Simulation summary

* wurtzite ZnO (space group P6_3mc), N-S pair (N_O–S_O), charge 0, spin 1/2, about Cs symmetry, nucleus: O with 4 Zn at 1.97 to 1.99 Å, 3.13 Å from the atom with the most spin, mean of 2 alike: DFT-HSE06 isotropic hyperfine parameter a for ¹⁷O -9.48 MHz, axial component of the ¹⁷O hyperfine tensor, (A∥ − A_iso)/2 -4.90 MHz, ¹⁷O nuclear quadrupole coupling e²Qq/h -0.21 MHz, EFG asymmetry parameter η 0.50, integrated spin magnetization in the atom's Voronoi volume 0.027 electrons, PAW-sphere s spin population of the atom 0.001 electrons